| Crystal | Space group | System | Functional | net atomic charge of Re from Bader analysis, defect charge state +2 [e] | net atomic charge of Re from Bader analysis, defect charge state +1 [e] | net atomic charge of Re from Bader analysis, defect charge state 0 [e] | net atomic charge of Re from Bader analysis, defect charge state -1 [e] |
|---|---|---|---|---|---|---|---|
| cubic InAl₃P₄ | P4̄3m | Re(In) center, atomically ordered alloy | r²SCAN | 0.74 | 0.67 | 0.56 | 0.45 |